DFT results

PBEsol run on α-cristobalite SiO₂(101) surface with 4.9 single silanol groups per nm², band of the Hf-O stretch of OH bonded to Hf (mixed with the motion of the slab's own bonds; the highest in wavenumber of 3 such; one mode per cell) at the reacting site before the step Hf-O-H* + InMe3 → Hf-O-InMe2* + CH4 (earlier: HfCl4 binds at O-H and loses Cl as HCl, then H2O replaces the grafted group's Cl with OH, releasing HCl (three times)), slab model with a cell area of 1.6 nm² (remark: such values missed their lab check in r2SCAN+rVV10; less sure, as it couples to atoms that were held) finished: harmonic normal-mode frequency = 698 1/cm
rev-vdW-DF2 run on HfO₂(1̄11) (monoclinic, hydroxylated, terminal OH 2.3/nm², bridging OH 2.3/nm²), band of the Hf-O stretch of O bonded to Hf and Si (mixed with the antisymmetric Hf-O stretch of O bonded to three Hf and Si; one mode per cell) at the reacting site after the step O-H* + Si2Cl6 → O-Si(SiCl3)Cl2* + HCl (SiCl3 = trichlorosilyl), slab model with a cell area of 1.3 nm² (remark: such values missed their lab check in r2SCAN+rVV10; the product may have lower forms) finished: harmonic normal-mode frequency = 596 1/cm
r2SCAN run on zinc-blende GaAs [F-43m], Ga on As's site next to Si on As's site, charge -1, Cs symmetry, local vibrational mode: the 3rd highest of 3 (remark: the structure may be metastable in r2SCAN; a nearby empty level may soften the modes too much) finished: mode frequency (harmonic) = 328 1/cm, vibrational wavenumber in the harmonic approximation using a cell with 64 sites and a single k point = 314 1/cm, ω_harm (defect ²⁸Si → ³⁰Si) = 319 1/cm
PBEsol at r2SCAN's lattice run on wurtzite GaN [P63mc], Fe on Ga's site next to Li on Ga's site, charge -2, Cs symmetry, local vibrational mode: the highest of 9, mostly of atoms other than the defect's Li (remark: may lie within the host's longitudinal optical band) finished: mode frequency (harmonic) = 733 1/cm
r2SCAN+rVV10 run on Si(110) slab with H atoms on the remaining surface sites, loss peak (mostly the symmetric C-H stretch of CH3 bonded to Ge) in the infrared difference spectrum (after less before, reacting groups only, field normal to the surface, 20 cm-1 line width) of the step CH3* + H* → CH4(g) (at two bonded surface atoms (Ge-CH3 and Ge-H)), slab model with a cell area of 1.3 nm² (remark: the product may have lower forms) finished: harmonic normal-mode frequency = 3035 1/cm
PBEsol run on amorphous InGaZnO₄ surface carrying 6.9 × 10¹⁴ OH/cm², band of the O-H stretch of OH bonded to Al and In (one mode per cell) at the reacting site after the step O-H* + O-AlCl2* → (O)2AlCl* + HCl (earlier: AlCl3 monomer binds at O-H and loses Cl as HCl), slab model with a cell area of 1.2 nm² (remark: such values missed their lab check in r2SCAN+rVV10; one small patch, and a learned potential made the glass; other bonds also changed, which the equation doesn't show; the product may have lower forms) finished: harmonic normal-mode frequency = 3707 1/cm
r2SCAN+rVV10 run on β-Si₃N₄(0001) with NH₂ and NH coverages of 6.0 and 6.0 nm⁻², gain peak (mostly the symmetric C-H stretch of CH3 bonded to Si) in the infrared difference spectrum (after less before, reacting groups only, field normal to the surface, 20 cm-1 line width) of the step N-H* + SiMe3Cl → N-SiMe3* + HCl, slab model with a cell area of 1.5 nm² (remark: such values missed their lab check in r2SCAN+rVV10; the product may have lower forms) finished: harmonic normal-mode frequency = 3004 1/cm
r2SCAN+rVV10 run on (0001)-oriented α-Al₂O₃ with a hydroxylated surface (15.3 bridging OH sites/nm²), gain peak (mostly the symmetric C-H stretch of CH2 bonded to two C) in the infrared difference spectrum (after less before, reacting groups only, field normal to the surface, 20 cm-1 line width) of the step O-H* + Ru(EtCp)2 → O-Ru(EtCp)* + EtCpH, slab model with a cell area of 1.4 nm² (remark: such values missed their lab check in r2SCAN+rVV10; the product may have lower forms) finished: harmonic normal-mode frequency = 2978 1/cm